Computed values

Al(CH3CH(CH2)CH3)3 adsorbed on Al/Sc-terminated Al3Sc(111) precovered with 15.3 Al per nm² (slab area 2.03 × 10⁻¹⁴ cm² per cell) was studied in RPBE//rev-vdW-DF2 (remark: the same calculation in rev-vdW-DF2 missed its lab check on clean surfaces; the surface itself rearranges; an adsorbed state may be short-lived), where its adsorbate binding energy (negative = attractive) equals 0.27 eV and its ΔE_ads relative to the clean surface (positive = weaker adsorption) equals -0.10 eV.
layered hexagonal AlN alloyed with Ga and Gd (4.17% and 4.17% of the cation sublattice, respectively), flat layers imposed (σ = 0, single SQS configuration, Al44Ga2Gd2N48) was studied in r²SCAN (remark: not checked against measurements), where its ΔE vs. wurtzite (B4) equals 255.7 meV per formula unit.
The Li_Zn–Ag_Zn pair in ZnO (zinc oxide) (charge 0, spin 1, about Cs symmetry, nucleus: O with 3 Zn at 1.95 to 1.99 Å and 1 Ag at 2.12 Å, 2.12 Å from the atom with the most spin, mean of 2 alike) was studied in HSE06, where its local p-channel spin population (PAW-sphere projection) equals 0.149 electrons.
An O atom (bonded to 1 In and 2 Ga; 3.83 Å from the defect) at an O vacancy (charge 0; the missing O was bonded to 2 Ga and 1 Zn; nearest metals Zn at 1.6 Å, Ga at 1.7 Å, Ga at 2.3 Å, Ga at 2.8 Å and Zn at 3.7 Å) in a-InGaZnO (In:Ga:Zn = 1:2:1) was studied in r²SCAN (remark: not checked against measurements; a learned potential made the glass; with the core hole its sign may differ), where its O 1s binding energy shift in the initial-state approximation, relative to the O mean in the pristine film equals -0.23 eV and its initial-state oxygen 1s core-electron binding energy minus that of the same atom without the defect equals 0.12 eV.
dissociation of adsorbed HCOOH into adsorbed HCO and OH on Ir(211) with 1.6 ethylcyclopentadienyl (EtCp) per nm² already adsorbed (slab area 1.82 × 10⁻¹⁴ cm² per cell) was studied in harmonic transition-state theory on r2SCAN+rVV10//rev-vdW-DF2 (remark: the same calculation in rev-vdW-DF2 missed its lab check on clean surfaces' barriers), where its log10 of the rate constant of the forward reaction in s⁻¹ at 200 °C equals 7.8, its log10 of the rate constant of the forward reaction in s⁻¹ at 300 °C equals 8.6, its log10 of the rate constant of the forward reaction in s⁻¹ at 400 °C equals 9.2 and its log10 of the site-normalized backward rate constant in s⁻¹ at unit coverages, 300 °C equals 0.0.
Within rev-vdW-DF2 on r2SCAN+rVV10 geometries, the reaction Si-O + NH3 → Si-NH2 + H-O of one molecule with one Si-O bond in low-density non-crystalline SiO2 (one bond selected for low ETS, r = 1.63 Å, CN(attacked Si) = 4 O, CN(leaving O) = 2 Si, θ(Si–O–Si) = 125°) (remark: the same calculation in r2SCAN+rVV10 missed its lab check on reaction energies; the glass is a bond-switching model) is found to have an energy of reaction from the separated gas molecule and glass, negative when energetically favored of 0.19 eV.
Within r²SCAN, S_i migration in cuprite (cuprous oxide) (path: the lowest for long-range travel, charge 0) (remark: a rival form or path lies close; the supercell may bias an open shell's anisotropy; an unconfirmed saddle; depends on the cell's size; not checked against measurements) is found to have a lowest principal value of the elastic dipole difference, saddle point minus orientation-averaged ground state (positive = expansive) of -11.7 eV, an intermediate principal value of the saddle-point elastic dipole tensor relative to the orientation-averaged ground state (positive = expansive) of -11.6 eV and a ΔP_max, largest principal elastic dipole of the transition state after subtracting the orientation-averaged ground-state dipole (positive for dilatation of the crystal) of -6.0 eV.
Within r²SCAN, non-polar orthorhombic (Pbcn) HfO2 with Sc on 6.25% of the cation sites and compensating vacancies on 1.56% of the O sites (clamped to the polar phase's (001) plane at -2% biaxial strain, in its own lowest orientation, one quasi-random Hf30Sc2O63 cell) (remark: not checked against measurements) is found to have a shortest axis of the pseudocubic unit cell of 4.929 angstrom, a middle pseudocubic lattice parameter of 5.135 angstrom and a pseudocubic long-axis length of 5.739 angstrom.
An O atom (bonded to 1 Si at 1.60 Å and 1 La at 2.20 Å with an angle of 137°; bonded to the added La; 4.5 Å into the amorphous SiO2 from the electrode's outer plane) at La on Si's site (3.0 Å into the amorphous SiO2 from the electrode's outer plane) in a stack of W(110)/amorphous SiO2/W(110) with an excess of 1.8 O atoms nm⁻² was studied in PBEsol ΔSCF on r2SCAN geometries (remark: atoms' shifts narrowly missed their lab check; one small model of the interface; the stack has a lower, rebuilt form; includes a wider rearrangement of the stack; atoms move off their sites; the oxide's binding energies are probably too high), where its O 1s XPS peak position in binding energy (EF = 0, calibrated to one measured peak) equals 530.81 eV.
An O atom (bonded to 1 In and 3 Zn at 1.92 to 2.30 Å) in a-InGaZnO (In:Ga:Zn = 10:1:1) (pristine, quenched model 5) was studied in LAK on r2SCAN geometries (remark: such values missed their lab check; a learned potential made the glass), where its oxygen-17 quadrupolar coupling C_Q equals -2.13 MHz.
The V_O–La_Al pair in α-alumina (space group #167) (charge -1, spin 1/2, about C1 symmetry, nucleus: Al with 5 O at 1.87 to 2.06 Å, 2.96 Å from the atom with the most spin) was studied in HSE06, where its ²⁷Al nuclear quadrupole coupling constant (NQCC) equals -9.32 MHz, its quadrupolar asymmetry parameter ηQ equals 0.16, its atomic spin population (Voronoi partitioning) equals 0.009 electrons, its net s-electron spin within the atom's projector augmented-wave sphere equals -0.005 electrons, its local p-channel spin population (PAW-sphere projection) equals -0.003 electrons and its Nd↑ − Nd↓ in the atom's PAW sphere equals 0.002 electrons.
An O atom (bonded to 4 In; 2.71 Å from the defect) at an O vacancy holding two H (charge 0; as two H on metals; the missing O was bonded to 3 In; nearest metals In at 1.8 Å, In at 2.2 Å, In at 2.3 Å, In at 3.1 Å and In at 3.3 Å) in amorphous In-Zn oxide (In:Zn = 5:1) was studied in LAK on r2SCAN geometries (remark: such values missed their lab check; a learned potential made the glass; includes a lasting rearrangement of the glass), where its oxygen-17 quadrupolar coupling C_Q equals 2.52 MHz.
An O atom (bonded to 2 In and 1 Ga at 1.88 to 2.06 Å) in a-InGaO (In:Ga = 1:2) (pristine, quenched model 3) was studied in LAK on r2SCAN geometries (remark: such values missed their lab check; a learned potential made the glass), where its oxygen-17 quadrupolar coupling C_Q equals 5.01 MHz.
One impact of a neutral 50 eV Ar atom on bare TiN(100) (incident along the normal, aimed at a point 0.1 Å from the highest Ti atom, on a line that passes 0.10 Å from Ti 0.2 Å below the top and 0.10 Å from N 2.2 Å below the top, slab at 0 K, depths below the host's highest atom, negative above it) was studied in r2SCAN molecular dynamics (remark: one trajectory, not a mean), where its E_kin,proj(t = 30.2 fs) equals 1.97 eV, its E_kin,proj(t = 46.9 fs) equals 3.61 eV, its E_kin,proj(t = 61.9 fs) equals 3.97 eV, its E_kin,proj(t = 75.8 fs) equals 4.08 eV, its E_kin,proj(t = 90.8 fs) equals 4.07 eV and its E_kin,proj(t = 106.1 fs) equals 4.05 eV.
Within RPBE on r2SCAN geometries, vacancy-mediated Be diffusion in RuTi (space group #221) (occupying the Ru lattice site, associated with a missing Ru atom) (remark: not checked against measurements; a structure wasn't relaxed in its final electronic state) is found to have an Eb(solute–vacancy), with Eb > 0 for attraction of 0.00 eV.
Within TASK on r2SCAN+rVV10 geometries, a short-circuited Mo(110)/wurtzite Al0.67Sc0.33N(0001)/Mo(110) capacitor (8 cation planes thick, ordered alloy with zigzag chains of the rarer cation, bcc Mo strained to fit the film, abrupt single-domain model, with 1/3 N removed for each outermost cation at its top interface, polarized toward the top interface) (remark: not checked against measurements) is found to have a change in electron barrier height at the top interface relative to the stoichiometric interface of -0.45 eV.
Within r²SCAN, He_i migration in OsAl (space group #221) (at the highest-energy saddle point for 3D diffusion, He coordinated by 1 Os and 2 Al) is found to have a lower vibrational energy ħω of He perpendicular to the migration path (host atoms fixed) of 58 meV and an upper local-mode energy ħω_⊥ of helium transverse to the path (frozen host) of 128 meV.
The Sn_Ni defect in NiSi2 (nickel disilicide) (space group #225) was studied in r²SCAN, where its QTAIM atomic charge q(Sn) equals 0.28 e, its μ(Sn) equals 0 μ_B, its relaxation volume equals 28.1 Å^3 and its shortest Sn-Si interatomic distance equals 2.61 angstrom.
Within r²SCAN, the Si adatom on Ni/Si-terminated δ-Ni2Si(101) (most stable termination, unreconstructed) (remark: not checked against measurements; a lower path may exist) is found to have a Vineyard hopping prefactor ν across [010] of 33 THz and a size of the imaginary frequency along the reaction coordinate at the transition state, jump across [010] of 1.9 THz.
Within LDA, wurtzite-phase AlN in which 25% of the cations are replaced by magnesium and 25% by hafnium, with every second basal cation layer left undoped (Al24Mg12Hf12N48 cell at zero stress, uniform ferroelectric switching through the h-BN-like structure) (remark: not checked against measurements) is found to have a barrier height for polarization switching of 28.2 meV per formula unit, a relative energy of the reversed state (initial state = 0, dopants not redistributed) of 0.0 meV per formula unit and a spontaneous polarisation along c, taken as half the switched charge of 112.2 μC/cm2.
Within r²SCAN, Ga substituting for Si at the Si core of a 30° Shockley partial in SiC (silicon carbide) (space group #216) (Burgers vector 1/6⟨112⟩, line along ⟨110⟩, glide plane (111), core structure: glide set, with its core atoms paired along the line, one defect per 12.3 Å of line) is found to have a nearest-neighbour distance of Ga in the bulk, charge state -1 of 2.00 angstrom and a Lowdin charge of Ga, bulk defect in charge state -1 of 0.53 e.
Co(CH2CHCH2)(CO)3* ⟶ Co(CO)3* + CH2CHCH2* on Co/Si-terminated CoSi(100) with an H areal density of 15.4 atoms per nm² (slab area 1.56 × 10⁻¹⁴ cm² per cell) was studied in harmonic transition-state theory on rev-vdW-DF2 (remark: this method missed its lab check on clean surfaces' barriers; DFT didn't follow the whole path; may be too fast, as any rise to the separated fragments isn't counted), where its log10 of the probability of reaction per impinging gas molecule at 300 °C, provided the layer does not block it equals -5.5.
The ligand transfer O* + CF4 → O-CF3* + F*, which hands F to a top In atom (originally bonded to 5 O) on clean In2O3(111) slab with the bixbyite structure (periodic surface cell, 1.78 nm² in area) was studied in RPBE//r2SCAN+rVV10 (remark: not checked against measurements), where its initial-state adsorption energy E_ads (negative values indicate binding) equals 0.20 eV.
Within PBEsol on r2SCAN+rVV10 geometries, a free-standing (111) slab of nonpolar orthorhombic (Pbcn) HfO2 with 5 cation layers (hkl in the 4.9 × 5.7 × 5.2 Å cell setting, NH-for-O substitution at 2 per 48 Å² on each face) (remark: not checked against measurements; the bare film is only metastable; it may have no barrier to the lower form; only metastable) is found to have an energy of reaction of the bare film with NH3 to release H2O, per O replaced by NH (exothermic if negative) of 0.972 eV.